According to PW91, TiSiS4 [Cmmm] has an electronic DOS in a window of about ±0.4 eV centered on the Fermi energy of 0.177 states/eV per atom.

At the GGA-PBE level, hexagonal Co₃Ir [P6₃/mmc] shows an electronic DOS in a window of about ±0.4 eV centered on the Fermi energy of 1.272 states/eV per atom, a near-E_F spin polarization of -6.96 % and a maximum local spin moment of 1.501 μ_B.

According to PBE+D3(BJ), 2H-tungsten diselenide [P6₃/mmc] has a static k value of 13. As measured, it has a static permittivity of 9 (along c).

According to vdW-DF-cx, a two-dimensional crystal of WSeTe (two monolayers stacked with a 180° twist, selenium over hollow sites) (remark: doubtful) has a VBM depth below vacuum of 4.2 eV.

According to PW91, trigonal Cu₂ScAlO₄ [P-3m1] (superlattice period 1 + 1) (remark: doubtful: it includes the strain energy of another functional's geometry) has a formation energy from the elements of -2.2 eV per atom.

According to GGA-PBEsol, chalcopyrite magnesium germanium phosphide has a volume per atom of 22 Å³/atom.

According to GGA-PBE, a sheet of PtO2 (two layers, parallel, O over a deeper O) has an EA of 5.4 eV.

At the Stillinger-Weber (force field) level, monoclinic Zn₄TeSeS₂ [Cm] (superlattice period 1 + 1) shows a Debye temperature derived from elastic moduli of 317.9 K.

According to SevenNet-0 (machine-learned potential), trigonal CoNiAsP [P3m1] (superlattice period 3 + 3) has a volume per atom of 13 Å³/atom.

At the HSEsol level, a two-dimensional crystal of stannic oxide (SnO₂) (bilayer, 180° twist, O on top of Sn) shows a calculated minimum direct band gap of 4.019 eV.

According to PET-OMat-S (machine-learned potential), monoclinic RuRhCoNi [Pm] (superlattice period 1 + 1) has a formation energy from the elements of 0.1 eV per atom.

At the r2SCAN+rVV10 level, FeWSi2 [Amm2] (remark: doubtful: it includes the strain energy of another functional's geometry) shows a formation energy from the elements of 0.1 eV per atom.

According to SevenNet-0 (machine-learned potential), tetragonal Sc₂AlN₃ [I4/mmm] has a formation energy from the elements of -1.6 eV per atom.

According to HSE06 hybrid DFT, a two-dimensional crystal of indium monosulfide (InS) has a calculated bandgap energy of 2.8 eV.

According to PET-OMat-S (machine-learned potential), rhombohedral Mn₆InGaC₂ [R-3m] (superlattice period 2 + 2) has an incompressibility of 130 GPa.

According to HSE06@PBE, a two-dimensional crystal of In₂SeS (bilayer, 180° twist, S on top of In) (remark: doubtful) has an EA of 4.2 eV.

According to GGA-PBE, orthorhombic CrMoNi₆ [Pmm2] (superlattice period 1 + 1) has a volume per atom of 12 Å³/atom.

At the MACE-MPA-0+D3(BJ) (machine-learned potential) level, tetragonal Li₂SrTaNbO₇ [I4mm] (superlattice period 1 + 1) shows a Debye temperature derived from elastic moduli of 519.3 K.

According to PBE+D3(BJ), monoclinic SiGeN₂O [Cm] (superlattice period 2 + 2) has a harmonic average of the effective mass of holes over crystal directions of 2.721 m_e.

At the PET-MAD-S 1.6+D3(BJ) (machine-learned potential) level, a sheet of GaS shows a formation energy from the elements of -0.8 eV per atom.

At the GGA-PBE level, monoclinic In₂AlGaSb₂As₂ [Pc] (superlattice period 2 + 2) shows a calculated bandgap energy of 0.0 eV.

At the PET-OMAD-S (machine-learned potential) level, tetragonal Pb₂CSn [P-4m2] shows an elastic stiffness coefficient c11 of 56.66 GPa, an elastic stiffness coefficient c12 of 26.50 GPa, an elastic stiffness coefficient c13 of 31.19 GPa, an elastic stiffness coefficient c33 of 86.01 GPa, an elastic stiffness coefficient c44 of -11.92 GPa and a highest zone-center phonon frequency of the computed cell of 458.0 cm⁻¹.

According to r2SCAN+rVV10, tetragonal In₂PAs [P-4m2] has an average electron effective mass of 0.04 m_e.

At the r2SCAN meta-GGA level, NaLiSb2Se4 [Pmm2] (3 + 3 superlattice) shows a theoretical density of 4.980 g/cm^3, an a-axis length of 5.757 angstrom, a b-axis length of 12.17 angstrom, a unit cell dimension c of 8.412 angstrom, a mean interatomic distance between lithium and its 6 nearest neighbouring atoms of 2.911 angstrom and a mean interatomic distance between sodium and its 6 nearest neighbouring atoms of 2.962 angstrom.